Calculated properties

Q: What does r2SCAN+rVV10 give for TlYCl4 (C2/c, monoclinic)?
A: The mean atoms-in-molecules (AIM) basin volume for Tl is 31.7 Å^3, the mean atoms-in-molecules (AIM) basin volume for Y is 14.3 Å^3 and the mean atoms-in-molecules (AIM) basin volume for Cl is 32.5 Å^3.

Task: estimate the r2SCAN result for Rb3WH7 (Fmm2, orthorhombic).
Answer: mean atoms-in-molecules (AIM) basin volume for Rb 28.4 Å^3, mean atoms-in-molecules (AIM) basin volume for W 16.8 Å^3 and mean atoms-in-molecules (AIM) basin volume for H 11.5 Å^3

Q: What does r2SCAN give for MgRh4Zn5 (C2/m, monoclinic)?
A: The mean atoms-in-molecules (AIM) basin volume for Mg is 5.0 Å^3, the mean atoms-in-molecules (AIM) basin volume for Rh is 18.0 Å^3 and the mean atoms-in-molecules (AIM) basin volume for Zn is 11.9 Å^3.

Q: What does r2SCAN give for Ga4SnS7 (Pc, monoclinic)?
A: The mean atoms-in-molecules (AIM) basin volume for Ga is 12.4 Å^3, the mean atoms-in-molecules (AIM) basin volume for Sn is 30.1 Å^3 and the mean atoms-in-molecules (AIM) basin volume for S is 28.8 Å^3.

Task: estimate the r2SCAN result for SrY2S3 (Immm).
Answer: mean atoms-in-molecules (AIM) basin volume for Sr 17.4 Å^3, mean atoms-in-molecules (AIM) basin volume for Y 15.9 Å^3 and mean atoms-in-molecules (AIM) basin volume for S 29.2 Å^3

Q: What does r2SCAN give for Ti7Nb3 (Immm, orthorhombic)?
A: The mean atoms-in-molecules (AIM) basin volume for Ti is 13.8 Å^3 and the mean atoms-in-molecules (AIM) basin volume for Nb is 26.0 Å^3.

Q: What does r2SCAN give for La2Au3Sn (Pmm2)?
A: The mean atoms-in-molecules (AIM) basin volume for La is 22.1 Å^3, the mean atoms-in-molecules (AIM) basin volume for Au is 26.6 Å^3 and the mean atoms-in-molecules (AIM) basin volume for Sn is 27.1 Å^3.

Task: estimate the r2SCAN+U+rVV10 result for AgMnF4·4H2O (P2_1/m, monoclinic).
Answer: mean atoms-in-molecules (AIM) basin volume for Ag 20.1 Å^3, mean atoms-in-molecules (AIM) basin volume for Mn 7.6 Å^3, mean atoms-in-molecules (AIM) basin volume for O 16.4 Å^3, mean atoms-in-molecules (AIM) basin volume for H 1.5 Å^3 and mean atoms-in-molecules (AIM) basin volume for F 14.9 Å^3

Q: What does r2SCAN give for Sc2MgAu2 (P4/mbm, tetragonal)?
A: The mean atoms-in-molecules (AIM) basin volume for Sc is 11.6 Å^3, the mean atoms-in-molecules (AIM) basin volume for Mg is 10.0 Å^3 and the mean atoms-in-molecules (AIM) basin volume for Au is 34.3 Å^3.

Q: What does r2SCAN give for AgBiS2 (I4_1/amd, tetragonal)?
A: The mean atoms-in-molecules (AIM) basin volume for Ag is 19.6 Å^3, the mean atoms-in-molecules (AIM) basin volume for Bi is 21.2 Å^3 and the mean atoms-in-molecules (AIM) basin volume for S is 24.5 Å^3.

Q: What does r2SCAN give for Rb3Hg2Cl2F5 (I4/mmm, tetragonal)?
A: The mean atoms-in-molecules (AIM) basin volume for Rb is 26.3 Å^3, the mean atoms-in-molecules (AIM) basin volume for Hg is 17.8 Å^3, the mean atoms-in-molecules (AIM) basin volume for Cl is 35.0 Å^3 and the mean atoms-in-molecules (AIM) basin volume for F is 15.6 Å^3.

Task: estimate the r2SCAN result for Ba2FeN2 (C2/m, monoclinic).
Answer: mean atoms-in-molecules (AIM) basin volume for Ba 27.3 Å^3, mean atoms-in-molecules (AIM) basin volume for Fe 16.5 Å^3 and mean atoms-in-molecules (AIM) basin volume for N 17.4 Å^3